Calculated properties

At the HSE06 level, TlAlOS (Pca2_1) shows a calculated direct gap E_g^dir of 2.12 eV, a bandgap calculated with spin–orbit coupling (SOC) of 1.82 eV and a calculated spin-orbit-corrected direct band-gap energy of 1.94 eV.
According to HSE06, AgRuBrCl6 (P1) has a calculated direct gap E_g^dir of 1.34 eV.
According to HSE06, Rb2CeTe3O12 (R-3m) has a calculated direct gap E_g^dir of 3.43 eV, a bandgap calculated with spin–orbit coupling (SOC) of 3.40 eV and a calculated spin-orbit-corrected direct band-gap energy of 3.40 eV.
According to HSE06, TlAgHg2S4 (I-42m) has a calculated direct gap E_g^dir of 0.38 eV, a bandgap calculated with spin–orbit coupling (SOC) of 0.37 eV and a calculated spin-orbit-corrected direct band-gap energy of 0.37 eV.